Calculated properties

Task: estimate the HSEsol result for Cu$_6$MnPt$_2$ (001) [C2/m] (11.1 Å thin film) (remark: not the ground state).
Answer: calculated band gap 0.0 eV

Q: What does PBEsol give for FrAt (francium astatide) [Pm$\bar{3}$m]?
A: The formation energy from the elements is -1.5 eV/atom.

Task: estimate the r2SCAN+rVV10 result for an indium dopant on a phosphorus site (site 2 of 5) in BeP$_2$ (beryllium diphosphide) [C2/c] (sublattice concentration 1/32).
Answer: ΔE$_{sub}$ 2.4 eV

Q: What does r2SCAN give for a neutral gold vacancy in As$_8$Au$_3$Ni [R$\bar{3}$] (supercell size: 24 atoms)?
A: The average DOS within approximately ±0.4 eV of the Fermi level is 0.377 states/eV per atom.

Task: estimate the r2SCAN result for La2Ni [C2/m] (remark: doubtful: it relaxed to a cell whose proportions differ from the given one's by over 8%; without LO-TO splitting).
Answer: ω$_{max}$(Γ) 122 cm-1

Q: What does HISS+SOC give for Cu$_2$MgY$_2$ (100) [P4/mbm] (3.8 Å thin film) (remark: doubtful: it includes the strain energy of another functional's geometry)?
A: The E$_{surf}$ is 1.2 J/m2.

Q: What does HSE06 give for Al$_2$B$_2$CoMn$_2$ [Cmmm]?
A: The calculated band gap is 0.0 eV.

Task: estimate the r2SCAN+rVV10 result for neutral interstitial hydrogen in GaMgNiRu [Pmmm] (vs. pure elements, 32 atoms/cell).
Answer: defect formation energy -0.1 eV